Ca on diamond(001) was studied in r2SCAN with HSE06 band edges (remark: this method failed its lab check), where its Schottky barrier Φ_n equals 4.02 eV and its Schottky barrier Φ_p equals 1.27 eV.
Within r2SCAN, the Nb3Ga2/CdTe(110) interface is found to have an interface energy E_int of 1.19 J/m2.